Calculated properties

PBE run on RuAl, thin (110)-oriented layer, about 8 Å thick, with Ti for the outermost Al finished: DOS within ~0.2 eV of E_F = 0.794 states/eV per atom
PBE run on (11-20)-oriented δ-WN surface, 11.5 Å film finished: DOS within ~0.2 eV of E_F = 0.513 states/eV per atom
PBE run on (100)-oriented orthorhombic RhGe surface, 11.3 Å film finished: DOS within ~0.2 eV of E_F = 0.592 states/eV per atom
PBEsol run on Al3Cu2Ag (space group #10) finished: DOS within ~0.2 eV of E_F = 0.315 states/eV per atom